DFT results

We ran ωB97M(2)//PBE0-D3(BJ) on the gas-phase reaction Si(NHEt)(NMe2)3 → SiH(NMe2)3 + HN=CHMe (remark: not checked against measurements) and found that its reaction enthalpy at 298 K is 157.6 kJ/mol. We ran PBE0-D3(BJ) on the gas-phase reaction AlH2(CH3CH(CH3)O) → AlH(CH3CH(CH3)O) + H (remark: not checked against measurements) and found that its reaction enthalpy at 298 K is 332.5 kJ/mol and its entropy of reaction at 298 K and 1 bar is 117 J/(mol K). We ran ωB97M-V//ωB97X-D3(BJ) on the gas-phase reaction MoOCl4 + Si(OH)(OSiH3)3 → Mo(OSi(OSiH3)3)(OH)Cl4 (second reactant: a molecular model of a lone silanol; surface modeled: silica) (remark: not checked against measurements) and found that its enthalpy of reaction at 298 K is 27.7 kJ/mol, its reaction Gibbs energy ΔrG at 100 °C and 1 bar is 106.5 kJ/mol, its reaction Gibbs energy ΔrG at 200 °C and 1 bar is 127.9 kJ/mol, its reaction Gibbs energy ΔrG at 300 °C and 1 bar is 149.0 kJ/mol and its reaction Gibbs energy ΔrG at 400 °C and 1 bar is 169.9 kJ/mol. When the exchange reaction InF3(g) + AlCl3(g) → InClF2(g) + AlCl2F(g) is calculated with r2SCAN-D4//ωB97X-D3(BJ) (remark: not checked against measurements), the enthalpy of reaction at 298 K is -83.4 kJ/mol. When the gas-phase reaction Zn(OiPr)2 + HF → ZnF(OiPr) + iPrOH is calculated with ωB97M(2)//PBE0-D3(BJ) (remark: not checked against measurements), the reaction enthalpy at 298 K is -26.3 kJ/mol. We ran CCSD(T)//PBE0-D3(BJ) on the gas-phase reaction Bi(OMe)3 + H2O → Bi(OH)(OMe)2 + MeOH (remark: not checked against measurements) and found that its reaction enthalpy at 298 K is 5.7 kJ/mol. When the gas-phase reaction SiH3CH3 → CH4 + SiH2 is calculated with r2SCAN+rVV10//PBE0-D3(BJ) (remark: not checked against measurements), the reaction enthalpy at 298 K is 241.2 kJ/mol. We ran r2SCAN-D4//ωB97X-D3(BJ) on the exchange reaction IrF6(g) + SiH2Cl2(g) → IrHF5(g) + SiHCl2F(g) (remark: not checked against measurements; strong spin-orbit coupling is left out) and found that its enthalpy of reaction at 298 K is -140.2 kJ/mol. We ran r2SCAN-D4//PBE0-D3(BJ) on the gas-phase reaction BiH2(OH) → BiH + H2O (remark: not checked against measurements; spin-orbit coupling is treated only roughly) and found that its reaction enthalpy at 298 K is -3.6 kJ/mol. We ran ωB97M(2)//PBE0-D3(BJ) on the gas-phase reaction Te(NiPr2)2 → Te(NHiPr)(NiPr2) + propene (remark: not checked against measurements) and found that its reaction enthalpy at 298 K is 65.2 kJ/mol. We ran ωB97M-V//ωB97X-D3(BJ) on the gas-phase oxidative addition Rh(C2H4)Cp + Si2H6 → Rh(C2H4)(SiH3)2Cp (remark: this method missed its lab check on transition metals' reaction enthalpies) and found that its enthalpy of reaction at 298 K is -224.1 kJ/mol, its reaction Gibbs energy ΔrG at 100 °C and 1 bar is -157.6 kJ/mol, its reaction Gibbs energy ΔrG at 200 °C and 1 bar is -139.4 kJ/mol, its reaction Gibbs energy ΔrG at 300 °C and 1 bar is -121.4 kJ/mol and its reaction Gibbs energy ΔrG at 400 °C and 1 bar is -103.5 kJ/mol. When the gas-phase reaction SiPh(OMe)3 + NH3 → Si(NH2)(OMe)3 + C6H6 is calculated with ωB97M-V//PBE0-D3(BJ) (remark: not checked against measurements), the reaction enthalpy at 298 K is -58.6 kJ/mol, the ΔG_rxn at 298 K and 1 bar is -62 kJ/mol, the ΔG_rxn at 500 K and 1 bar is -66 kJ/mol and the ΔG_rxn at 700 K and 1 bar is -70 kJ/mol.